Simulation summary

Formula, Symmetry, Theory, Result
Pt4NiFe4, "I4/mmm, no. 139", r2SCAN, first-neighbor distance r(Ni–Pt) 2.63 Å; first-neighbor distance r(Fe–Pt) 2.65 Å
Sr2Ir2In, Immm, r2SCAN, NN Ir–Ir separation 2.52 Å; first-neighbor distance r(Ir–In) 2.77 Å; first-neighbor distance r(Sr–Ir) 3.17 Å
C8H20CdI4N2, "P2/c, no. 13", r2SCAN+rVV10, first-neighbor distance r(H–C) 1.09 Å; first-neighbor distance r(N–C) 1.50 Å; first-neighbor distance r(Cd–I) 2.79 Å
Au2BaP4, "Fddd, no. 70", r2SCAN, NN P–P separation 2.20 Å; first-neighbor distance r(Au–P) 2.36 Å; first-neighbor distance r(Ba–Au) 3.38 Å